ZnGeF6 in P-31c, No. 163 by HSE06 hybrid DFT => photon energy at which the absorption coefficient reaches 10 μm⁻¹ 8.220 eV, reflectivity R(λ = 589 nm) 3.162 %, real part of the complex refractive index at 589 nm 1.433, optical extinction coefficient at a wavelength of 589 nm 0.000, real part of the complex refractive index at 193 nm 1.526, optical extinction coefficient at a wavelength of 193 nm 0.000
CsMg3ZnPAs2 in Pmm2, No. 25 by GW (G0W0@r2SCAN) => photon energy at which the absorption coefficient reaches 10 μm⁻¹ 3.152 eV, reflectivity R(λ = 589 nm) 24.19 %, real part of the complex refractive index at 589 nm 2.936, optical extinction coefficient at a wavelength of 589 nm 0.015, real part of the complex refractive index at 193 nm 1.494, optical extinction coefficient at a wavelength of 193 nm 2.325
ScB3N4 in P-43m, P-43m order by HSE06 hybrid DFT => photon energy at which the absorption coefficient reaches 10 μm⁻¹ 4.944 eV, reflectivity R(λ = 589 nm) 15.80 %, real part of the complex refractive index at 589 nm 2.319, optical extinction coefficient at a wavelength of 589 nm 0.000, real part of the complex refractive index at 193 nm 3.267, optical extinction coefficient at a wavelength of 193 nm 0.598
CuPN2 in I-42d, No. 122, -1.6% uniaxial deformation along [001] by DFT (PBEsol) => photon energy at which the absorption coefficient reaches 10 μm⁻¹ 3.083 eV, reflectivity R(λ = 589 nm) 23.07 %, real part of the complex refractive index at 589 nm 2.848, optical extinction coefficient at a wavelength of 589 nm 0.020, real part of the complex refractive index at 193 nm 2.254, optical extinction coefficient at a wavelength of 193 nm 0.870
CdZnPbO4 in P2/m by HLE16 => photon energy at which the absorption coefficient reaches 10 μm⁻¹ 2.429 eV, reflectivity R(λ = 589 nm) 18.02 %, real part of the complex refractive index at 589 nm 2.419, optical extinction coefficient at a wavelength of 589 nm 0.337, real part of the complex refractive index at 193 nm 1.788, optical extinction coefficient at a wavelength of 193 nm 0.775
Zr2N2Te in Immm, No. 71, biaxially strained by +3% in the (001) plane by AM05 => photon energy at which the absorption coefficient reaches 10 μm⁻¹ 2.205 eV, reflectivity R(λ = 589 nm) 37.42 %, real part of the complex refractive index at 589 nm 4.104, optical extinction coefficient at a wavelength of 589 nm 0.425, real part of the complex refractive index at 193 nm 2.019, optical extinction coefficient at a wavelength of 193 nm 1.696
HfZrTiPtS8 in P2/m, No. 10 by SCAN => photon energy at which the absorption coefficient reaches 10 μm⁻¹ 1.547 eV, reflectivity R(λ = 589 nm) 42.04 %, real part of the complex refractive index at 589 nm 3.866, optical extinction coefficient at a wavelength of 589 nm 1.732, real part of the complex refractive index at 193 nm 1.904, optical extinction coefficient at a wavelength of 193 nm 1.698
YbFCl in P4/nmm, No. 129 by WC => photon energy at which the absorption coefficient reaches 10 μm⁻¹ 2.255 eV, reflectivity R(λ = 589 nm) 19.30 %, real part of the complex refractive index at 589 nm 2.540, optical extinction coefficient at a wavelength of 589 nm 0.240, real part of the complex refractive index at 193 nm 2.259, optical extinction coefficient at a wavelength of 193 nm 0.146
MgLa2PbO6 in R-3, No. 148 by r2SCAN meta-GGA => photon energy at which the absorption coefficient reaches 10 μm⁻¹ 3.696 eV, reflectivity R(λ = 589 nm) 14.75 %, real part of the complex refractive index at 589 nm 2.247, optical extinction coefficient at a wavelength of 589 nm 0.000, real part of the complex refractive index at 193 nm 2.426, optical extinction coefficient at a wavelength of 193 nm 0.829
Ra2LaOsO6 in Fm-3m by r2SCAN meta-GGA => photon energy at which the absorption coefficient reaches 10 μm⁻¹ 3.261 eV, reflectivity R(λ = 589 nm) 16.98 %, real part of the complex refractive index at 589 nm 2.402, optical extinction coefficient at a wavelength of 589 nm 0.001, real part of the complex refractive index at 193 nm 2.810, optical extinction coefficient at a wavelength of 193 nm 0.952
Ba2SrIn3Si3H3 in R3, No. 146 by HSE12 => photon energy at which the absorption coefficient reaches 10 μm⁻¹ 1.891 eV, reflectivity R(λ = 589 nm) 41.12 %, real part of the complex refractive index at 589 nm 4.358, optical extinction coefficient at a wavelength of 589 nm 0.946, real part of the complex refractive index at 193 nm 0.972, optical extinction coefficient at a wavelength of 193 nm 2.099
Cs6OS2 in P-3m1, No. 164, at p = 0.5 GPa by HSE06 hybrid DFT => photon energy at which the absorption coefficient reaches 10 μm⁻¹ 3.823 eV, reflectivity R(λ = 589 nm) 11.46 %, real part of the complex refractive index at 589 nm 2.024, optical extinction coefficient at a wavelength of 589 nm 0.000, real part of the complex refractive index at 193 nm 1.679, optical extinction coefficient at a wavelength of 193 nm 1.010